ScAl3N4 in Pmn21
functional: HSE06 hybrid DFT
V/N: 11.2 Å³/atom

Be₂BPN₄ in Pc
functional: r2SCAN meta-GGA
formation enthalpy: -1.19 eV atom⁻¹

CdIn₂As₂Te in P3m1
functional: r2SCAN+rVV10
B_0: 53 GPa

Ni3ZnGa3Sn in R-3m
functional: r2SCAN meta-GGA
formation enthalpy: -0.29 eV atom⁻¹

ZrSiSe in Pnma
functional: r2SCAN+rVV10
density ρ: 5.85 g/cm³
energy above the convex hull of competing phases: 184 meV/atom
cohesive energy: 5.55 eV atom⁻¹
density of states at the Fermi energy: 0.13 per eV per atom
experiment: ZrSiSe (tetragonal, P4/nmm): density = 5.98 g/cm³ (X-ray density)

TaMoS₃ in P6₃22, (0001)-oriented surface, slab: large
functional: BEEF-vdW, on RPBE's structures
BEEF-vdW hydrogen adsorption energy E_ads: -0.72 eV
BEEF-vdW nitrogen adsorption energy E_ads: -1.61 eV
E_ads(H) − E_ads(N) (BEEF-vdW): 0.89 eV

GaVSiO5 in Pnma, ion: H, by: interstitial, directions: 1
functional: a search for hops corrected in HSE06 (with a learned potential, which alone relaxed some or all structures)
HSE06-calculated migration energy E_m of H_i along the easiest route: 0.18 eV

ZnBe₃Te₄ in P3m1, hydrogen interstitial defect (Hᵢ)
functional: r2SCAN+rVV10, against HSE06's band edges
depth of the donor charge transition level from the CBM: 2.15 eV
acceptor level above the VBM: 0.44 eV
deepest defect level measured from the nearest band edge: 0.44 eV
E_f(H_i⁺, E_F = E_VBM): 1.73 eV